Calculated properties

r2SCAN meta-GGA run on germanium-I, cobalt at a substitutional site (CoGe), neutral, 1 unpaired electron finished: smallest eigenvalue of the on-site force-constant matrix of Co = 11.4 eV/Å², on-site force constant of Co along the intermediate principal axis = 11.4 eV/Å², Co self-force constant along the stiffest principal axis = 12.8 eV/Å²